- ordered Mg0.75Zn0.25O [No. 221], shear strain of +2.25% between the [001] and [110] directions: DFT-PBEsol mean electron mass 0.27 m_e
- Cl4CuFe, atomically thin sheet: DFT-PBEsol net moment 0.83 μB/atom